Computed values

Q: What does r2SCAN meta-GGA give for LiPo$_4$Te$_3$ (space group Pm$\bar{3}$m)?
A: The energy width ΔE of the transparent range above the lowest plasmon resonance is 0.22 eV, the photon-energy span of the hyperbolic band is 0.00 eV, the C*$_{ab}$ is 1, the lightness index L* is 98, the a* value is 0.00 and the b* is 1.

Task: estimate the r2SCAN meta-GGA result for K2TlW2Mo2O12 (space group P-4m2).
Answer: energy width ΔE of the transparent range above the lowest plasmon resonance 0.00 eV, photon-energy span of the hyperbolic band 0.00 eV, C*$_{ab}$ 23, lightness index L* 38, a* value 23 and b* -1

Task: estimate the r2SCAN+rVV10 result for Li7MgCu4Ge3Si (space group R3m).
Answer: energy width ΔE of the transparent range above the lowest plasmon resonance 0.25 eV, photon-energy span of the hyperbolic band 0.00 eV, C*$_{ab}$ 42, lightness index L* 46, a* value 32 and b* -27

Task: estimate the r2SCAN meta-GGA result for Ca2LaNdO4 (space group Imma).
Answer: energy width ΔE of the transparent range above the lowest plasmon resonance 0.00 eV, photon-energy span of the hyperbolic band 0.00 eV, C*$_{ab}$ 42, lightness index L* 67, a* value -6 and b* 42

Task: estimate the r2SCAN+rVV10 result for Sr3Ag8TiNb3O13 (space group P4/n).
Answer: energy width ΔE of the transparent range above the lowest plasmon resonance 0.07 eV, photon-energy span of the hyperbolic band 1.07 eV, C*$_{ab}$ 19, lightness index L* 61, a* value 16 and b* 11

Q: What does r2SCAN meta-GGA give for Sc$_5$N$_4$F (space group I4/m)?
A: The energy width ΔE of the transparent range above the lowest plasmon resonance is 0.00 eV, the photon-energy span of the hyperbolic band is 0.00 eV, the C*$_{ab}$ is 45, the lightness index L* is 51, the a* value is 35 and the b* is 29.

Task: estimate the r2SCAN meta-GGA result for PtAlSi (space group F-43m).
Answer: energy width ΔE of the transparent range above the lowest plasmon resonance 0.00 eV, photon-energy span of the hyperbolic band 0.00 eV, C*$_{ab}$ 43, lightness index L* 70, a* value 33 and b* 27

Task: estimate the r2SCAN meta-GGA result for K$_7$WMo$_7$O$_{24}$ (space group R3m).
Answer: energy width ΔE of the transparent range above the lowest plasmon resonance 1.15 eV, photon-energy span of the hyperbolic band 0.00 eV, C*$_{ab}$ 69, lightness index L* 42, a* value 68 and b* 10

Task: estimate the r2SCAN meta-GGA result for CaYHf$_2$N$_4$ (space group Imma).
Answer: energy width ΔE of the transparent range above the lowest plasmon resonance 0.92 eV, photon-energy span of the hyperbolic band 0.00 eV, C*$_{ab}$ 30, lightness index L* 33, a* value 0.00 and b* -30

Task: estimate the r2SCAN meta-GGA result for Na$_4$NbO$_4$ (space group P2/c).
Answer: energy width ΔE of the transparent range above the lowest plasmon resonance 2.95 eV, photon-energy span of the hyperbolic band 1.40 eV, C*$_{ab}$ 10, lightness index L* 27, a* value 7 and b* -7

Task: estimate the r2SCAN meta-GGA result for SrBiTi2O6 (space group Fm-3m).
Answer: energy width ΔE of the transparent range above the lowest plasmon resonance 0.01 eV, photon-energy span of the hyperbolic band 0.00 eV, C*$_{ab}$ 20, lightness index L* 33, a* value 9 and b* -18

Task: estimate the r2SCAN+rVV10 result for In3GeO6 (space group Ia-3).
Answer: energy width ΔE of the transparent range above the lowest plasmon resonance 2.98 eV, photon-energy span of the hyperbolic band 0.00 eV, C*$_{ab}$ 20, lightness index L* 16, a* value 8 and b* -18

Q: What does r2SCAN meta-GGA give for KMo$_3$S$_3$ (space group P6$_3$/m)?
A: The energy width ΔE of the transparent range above the lowest plasmon resonance is 1.23 eV, the photon-energy span of the hyperbolic band is 0.49 eV, the C*$_{ab}$ is 9, the lightness index L* is 66, the a* value is 0.00 and the b* is -9.

Task: estimate the r2SCAN+rVV10 result for Sr3NdGe4O12 (space group P4/mmm).
Answer: energy width ΔE of the transparent range above the lowest plasmon resonance 4.02 eV, C*$_{ab}$ 20, lightness index L* 18, b* -20, lowest principal plasma energy 3.27 eV and principal plasma energy ratio ħω_p,mid/ħω_p,max 1

Task: estimate the r2SCAN meta-GGA result for CaTaN$_2$ (space group R$\bar{3}$m).
Answer: energy width ΔE of the transparent range above the lowest plasmon resonance 0.00 eV, photon-energy span of the hyperbolic band 0.47 eV, C*$_{ab}$ 2, lightness index L* 57, a* value 2 and b* 0.0

Task: estimate the r2SCAN meta-GGA result for K12WO6 (space group Im-3m).
Answer: energy width ΔE of the transparent range above the lowest plasmon resonance 0.00 eV, photon-energy span of the hyperbolic band 0.00 eV, C*$_{ab}$ 26, lightness index L* 39, a* value 6 and b* 25

Q: What does r2SCAN meta-GGA give for Sc$_2$Hf$_5$N$_8$ (space group Immm)?
A: The energy width ΔE of the transparent range above the lowest plasmon resonance is 0.00 eV, the photon-energy span of the hyperbolic band is 0.00 eV, the C*$_{ab}$ is 23, the lightness index L* is 40, the a* value is 11 and the b* is -20.

Task: estimate the r2SCAN meta-GGA result for LiCu$_2$AlS$_4$ (space group I$\bar{4}$).
Answer: energy width ΔE of the transparent range above the lowest plasmon resonance 0.00 eV, photon-energy span of the hyperbolic band 0.00 eV, C*$_{ab}$ 19, lightness index L* 30, a* value 17 and b* -8

Task: estimate the r2SCAN meta-GGA result for Mg$_3$TaO$_2$N$_2$ (space group R$\bar{3}$m).
Answer: energy width ΔE of the transparent range above the lowest plasmon resonance 0.81 eV, photon-energy span of the hyperbolic band 1.65 eV, C*$_{ab}$ 40, lightness index L* 38, a* value 37 and b* -15

Task: estimate the r2SCAN+rVV10 result for CaY$_3$BiSe$_3$ (space group Pm$\bar{3}$m).
Answer: energy width ΔE of the transparent range above the lowest plasmon resonance 0.00 eV, photon-energy span of the hyperbolic band 0.00 eV, C*$_{ab}$ 16, lightness index L* 44, a* value -3 and b* -16

Q: What does r2SCAN meta-GGA give for NaLi$_3$Cu$_2$Sn$_2$ (space group P$\bar{4}$m2)?
A: The energy width ΔE of the transparent range above the lowest plasmon resonance is 0.41 eV, the photon-energy span of the hyperbolic band is 0.00 eV, the C*$_{ab}$ is 63, the lightness index L* is 51, the a* value is 59 and the b* is -21.

Q: What does r2SCAN meta-GGA give for Ga11SiO18 (space group Cm)?
A: The energy width ΔE of the transparent range above the lowest plasmon resonance is 4.56 eV, the photon-energy span of the hyperbolic band is 0.00 eV, the C*$_{ab}$ is 12, the lightness index L* is 23, the a* value is -4 and the b* is -11.

Q: What does r2SCAN+rVV10 give for Sn$_3$Ta$_2$O$_6$ (space group P6$_3$/mcm)?
A: The energy width ΔE of the transparent range above the lowest plasmon resonance is 0.43 eV, the photon-energy span of the hyperbolic band is 2.89 eV, the C*$_{ab}$ is 1, the lightness index L* is 83, the a* value is 0.00 and the b* is 1.

Task: estimate the r2SCAN meta-GGA result for AcTa$_2$O$_6$ (space group P4/mmm).
Answer: energy width ΔE of the transparent range above the lowest plasmon resonance 3.17 eV, photon-energy span of the hyperbolic band 0.26 eV, C*$_{ab}$ 14, lightness index L* 26, a* value 4 and b* -14

Task: estimate the r2SCAN meta-GGA result for Li$_4$CuZnSi$_2$ (space group P$\bar{4}$m2).
Answer: energy width ΔE of the transparent range above the lowest plasmon resonance 0.59 eV, photon-energy span of the hyperbolic band 0.00 eV, C*$_{ab}$ 27, lightness index L* 57, a* value -8 and b* -25

Q: What does r2SCAN meta-GGA give for MgCuSn (space group F-43m)?
A: The energy width ΔE of the transparent range above the lowest plasmon resonance is 0.02 eV, the photon-energy span of the hyperbolic band is 0.00 eV, the C*$_{ab}$ is 39, the lightness index L* is 55, the a* value is 24 and the b* is -31.

Q: What does r2SCAN meta-GGA give for LiPd$_2$Al$_4$ (space group R$\bar{3}$m)?
A: The energy width ΔE of the transparent range above the lowest plasmon resonance is 0.00 eV, the photon-energy span of the hyperbolic band is 0.00 eV, the C*$_{ab}$ is 39, the lightness index L* is 78, the a* value is 28 and the b* is 26.

Task: estimate the r2SCAN meta-GGA result for Sr2Nd4Y2Bi4O6Te (space group I4mm).
Answer: energy width ΔE of the transparent range above the lowest plasmon resonance 0.48 eV, photon-energy span of the hyperbolic band 1.70 eV, C*$_{ab}$ 35, lightness index L* 49, a* value 33 and b* -10

Q: What does r2SCAN+D4 give for Y$_3$N$_2$F$_2$ (space group R$\bar{3}$m)?
A: The energy width ΔE of the transparent range above the lowest plasmon resonance is 1.20 eV, the photon-energy span of the hyperbolic band is 0.83 eV, the C*$_{ab}$ is 56, the lightness index L* is 39, the a* value is 55 and the b* is 4.

Task: estimate the r2SCAN meta-GGA result for La$_4$AsS$_3$ (space group I4/mmm).
Answer: energy width ΔE of the transparent range above the lowest plasmon resonance 0.00 eV, photon-energy span of the hyperbolic band 0.00 eV, C*$_{ab}$ 14, lightness index L* 46, a* value -10 and b* -10

Task: estimate the r2SCAN+rVV10 result for Bi$_2$Hg$_4$TaF$_{12}$ (space group P1).
Answer: energy width ΔE of the transparent range above the lowest plasmon resonance 2.12 eV, photon-energy span of the hyperbolic band 2.73 eV, C*$_{ab}$ 15, lightness index L* 73, a* value -1 and b* 15

Task: estimate the r2SCAN meta-GGA result for Sr$_2$LaO$_3$ (space group P$\bar{3}$m1).
Answer: energy width ΔE of the transparent range above the lowest plasmon resonance 1.17 eV, photon-energy span of the hyperbolic band 0.67 eV, C*$_{ab}$ 57, lightness index L* 54, a* value 26 and b* 50